Within r2SCAN+D4, BiSbSTe2 (R3m) (-2% biaxial strain in the (0001) plane) is found to have a V/N of 30 Å³ per atom. WTi2Si2Ge4 (C2) (+0.8% uniaxial strain along [010]) was studied in r²SCAN, where its length of lattice vector a equals 4.819 Å, its lattice parameter b equals 8.441 Å, its unit-cell parameter c equals 6.618 Å, its ρ_calc equals 7.726 g/cm3, its mean distance to the closest neighbouring atom equals 2.594 Å and its shortest W nearest-neighbour distance equals 2.602 Å. Within r²SCAN, Sn2CGe (R3m) is found to have a V/N of 22 Å³ per atom. Within PBE, NiPd2Sb (Pmma) is found to have a highest spin moment of any atom of 0.000 Bohr magnetons. MnFe2CoNi8 (C2/m) was studied in PBEsol (remark: doubtful: it includes the strain energy of another functional's geometry), where its ΔEf equals -0.1 eV/atom. Within PET-OMAD-S (machine-learned potential), ordered HgSe0.2Te0.8 (I4/mmm) is found to have a lowest zone-centre optic mode frequency (negative when imaginary) of 11.30 cm-1. Al2InN3 (P-3m1) (-1% biaxial strain in the (0001) plane) was studied in PBE, where its E_strained − E_unstrained equals 3.564 meV/atom and its ⟨σ∥⟩ (tension positive) equals -5.632 GPa. Pb3HfTi2O9 (Cmmm) was studied in HSEsol, where its computed minimum direct band gap equals 3.274 eV.